{"compound": "m-HfO₂", "system": "In substituting for Hf paired with N substituting for O, charge -1, spin 1/2, on the O site with 3 Hf at a mean 2.08 Å, about C1 symmetry, nucleus: O with 3 Hf at 2.04 to 2.14 Å, 2.81 Å from the atom with the most spin", "method": "r2SCAN on HSE06 geometries", "remark": "this charge is never the stable one", "oxygen-17 quadrupole coupling constant (QCC) [MHz]": -0.58, "N↑ − N↓ in the atom's Voronoi cell [electrons]": 0.034}